Simulation summary

HSE06-D3(BJ)//r²SCAN+rVV10 run on amorphous Ta2O5 with 4.7 × 10¹⁴ OH groups/cm², reaction O-TiCl3* + H2O → O-TiCl2(OH)* + HCl (co-reactant's ligand exchange; following O-H* + TiCl4 → O-TiCl3* + HCl; the grafted Ti is bonded to two O and one OH of the surface), 1.27 nm² cell (remark: r2SCAN+rVV10 missed its lab check on barriers; a higher saddle may lie on the way; one patch of a glass that a learned potential made; the barrier may be largely the molecule's release from another site) finished: transition-state energy above the adsorbed reactants = 0.97 eV, ΔE‡ relative to separated reactants = 0.09 eV, reverse activation energy from an intermediate = 0.49 eV, maximum rise in energy from any state to a later one on the full reaction and desorption profile = 1.19 eV